Simulation summary

Sn2ScZr5 (space group I4/mmm, No. 139) was studied in DFT-PBEsol, where its bulk modulus B_0 equals 104 GPa.
PtFe2B2 (space group P4/mbm, No. 127) was studied in WC, where its theoretical electronic band gap equals 0.00 eV.